C5Mo2Si2Ti (P3m1, No. 156) by MS-PBEl → electronic density of states near the Fermi level (within about 0.4 eV) 0.482 states/eV per atom
H2HfSe (R3m, No. 160), neutral Hf vacancy, 32-atom supercell by HSE (remark: doubtful: the moment doesn't fit the electron count, so bands are partly filled on this k-mesh) → calculated max. energy gap near EF 0.866 eV, calculated HOMO-LUMO gap 0.000 eV, net μ_spin per cell 1 μ_B, maximum local spin moment 0.287 μ_B
Rb2TiBr6 (Fm-3m) by r²SCAN → polycrystalline shear modulus in the Voigt-Reuss-Hill approximation 7.25 GPa, aggregate Young's modulus Y (VRH) 18.52 GPa, c11 20.09 GPa, c12 10.67 GPa, c44 9.69 GPa, Poisson's ratio νH in the Hill approximation 0.276
N4Ti2Zr (Cmcm, No. 63), C at the N position (next to 2 Ti and 2 Zr), 1/24 substitution by PET-OMAD-S (machine-learned potential) → substitution energy E_sub 3.91 eV
As8Hf3TiW4 (Cm, No. 8) by PET-OMAD-S (machine-learned potential) → volume 17.3 Å³/atom
Rb3PtO4 (I4/mmm), neutral Rb vacancy (8-fold site), 32-atom cell by HSE (remark: doubtful: the run may have ended in a false, metastable or unconverged electronic or spin state) → electronic density of states near the Fermi level (within about 0.4 eV) 0.451 states/eV per atom
Ba3CaTe4 (P2/c, No. 13), Se at the Te position (next to 4 Ba and 2 Ca), with 12.5% selenium by HSE12s+SOC → calculated max. energy gap near EF 1.998 eV, calculated HOMO-LUMO gap 1.998 eV
La3GeN (P4/mbm) by HSE → electronic density of states near the Fermi level (within about 0.2 eV) 0.680 states/eV per atom
MgPb3Sn2Se6 (P3m1), neutral Mg-on-Sn antisite (site 1 of 2), 36-atom cell by r²SCAN → avg. 1NN radial relaxation around the defect (+ outward, − inward) -0.177 Å, maximum change in position of a host atom 0.195 Å
Ca2Ge2Pt (C2/m, No. 12), neutral Ge-on-Pt antisite, vs. pure elements, 30 atoms/cell by LDA (remark: doubtful: it includes the strain energy of another functional's geometry) → formation enthalpy 1.26 eV
Rh2O3(II)-type Fe2O3 (Pbcn), (100) surface, 6.9 Å film by LDA → net magnetization 1.37 μB per atom
AlSc2Zn3 (P63/mmc, No. 194), (10-10) surface plane, 4.5 Å thick film by MS-B86bl (remark: doubtful: it includes the strain energy of another functional's geometry) → γ_surf 1.34 J/m²